According to HSE, the (010) facet of Zn3HgSTe3 (#38) (17.0 Å film) has a calculated bandgap of 1.00 eV.

According to MS-PBEl, the (001) facet of Ga3Pd2Mg2 (#12) (12.4 Å film) has a calculated bandgap of 0.00 eV.